SiSn in P4322, (001) surface, 11.9 Å film, hydrogen-capped by HSE06 -> electron affinity 3.55 eV
EuHBr in P4/nmm, (100) surface, 4.1 Å film by HSE06 -> electron affinity 2.37 eV
AlGeO₃ in P3̄1m, (101̄0) facet, 4.2 Å slab by r²SCAN -> electron affinity 3.33 eV
IrNaRb₂Cl₆ in P3̄m1, (112̄0) facet, 7.0 Å slab by HSEsol -> electron affinity 2.60 eV
AuNa₃O₂ in P4₂/mnm, (1 0 0) facet, 9.7 Å slab by r²SCAN -> electron affinity 1.89 eV
SnScO₂ in R3̄m, (112̄0) facet, 6.4 Å slab by MS1 -> electron affinity 3.51 eV
Pb₆S₅Te in P2/m, (1 1 0) facet, 3.7 Å slab by HSE06 -> electron affinity 3.43 eV
cobaltic chloride in P3̄1m, two-dimensional (2D) nanosheet, 1-layer by r2SCAN+rVV10 -> electron affinity 5.35 eV